scheelite-type BiAsO4 by DFT-r2SCAN => Bi 6s electron count per atom (filled states) 1.9, DOS-weighted average of E − E_VBM over occupied Bi 6s states -8.01 eV, Bi 6p electron count per atom (filled states) 1.2, DOS-weighted average of E − E_VBM over occupied Bi 6p states -4.30 eV, As 4s electron count per atom (filled states) 0.5, DOS-weighted average of E − E_VBM over occupied As 4s states -8.78 eV
Nb3SiN (Cmcm) by DFT-r2SCAN => Nb 4d electron count per atom (filled states) 4.1, barycentre of the filled part of the Nb 4d band referenced to the Fermi energy -3.06 eV, Si 3p electron count per atom (filled states) 2.8, barycentre of the filled part of the Si 3p band referenced to the Fermi energy -3.87 eV, N 2p electron count per atom (filled states) 4.0, barycentre of the filled part of the N 2p band referenced to the Fermi energy -6.02 eV
Co10TiB3 (Fm-3m) by DFT-r2SCAN => Ti 3d electron count per atom (filled states) 2.9, barycentre of the filled part of the Ti 3d band referenced to the Fermi energy -2.43 eV, Co 3d electron count per atom (filled states) 7.8, barycentre of the filled part of the Co 3d band referenced to the Fermi energy -2.41 eV, B 2p electron count per atom (filled states) 2.9, barycentre of the filled part of the B 2p band referenced to the Fermi energy -4.53 eV
Y2Zn3Sn (Fmmm) by DFT-r2SCAN => Sn 5p electron count per atom (filled states) 3.6, barycentre of the filled part of the Sn 5p band referenced to the Fermi energy -2.70 eV
Pt5Sc4Ca (P4/mmm) by DFT-r2SCAN => Sc 3d electron count per atom (filled states) 1.8, barycentre of the filled part of the Sc 3d band referenced to the Fermi energy -3.10 eV, Pt 5d electron count per atom (filled states) 9.1, barycentre of the filled part of the Pt 5d band referenced to the Fermi energy -3.64 eV
NiLaAs2 (I-4m2) by DFT-r2SCAN => La 5d electron count per atom (filled states) 2.2, La 4f electron count per atom (filled states) 0.2, barycentre of the filled part of the La 4f band referenced to the Fermi energy -1.74 eV, Ni 3d electron count per atom (filled states) 8.9, barycentre of the filled part of the Ni 3d band referenced to the Fermi energy -1.97 eV, As 4s electron count per atom (filled states) 1.6
SnNb (Cmcm) by DFT-r2SCAN => Nb 4d electron count per atom (filled states) 4.4, barycentre of the filled part of the Nb 4d band referenced to the Fermi energy -1.71 eV, Sn 5s electron count per atom (filled states) 1.3, barycentre of the filled part of the Sn 5s band referenced to the Fermi energy -7.43 eV, Sn 5p electron count per atom (filled states) 2.6, barycentre of the filled part of the Sn 5p band referenced to the Fermi energy -2.76 eV
Co2La2O7 (I-4) by r2SCAN+U => O 2p electron count per atom (filled states) 4.8, DOS-weighted average of E − E_VBM over occupied O 2p states -2.15 eV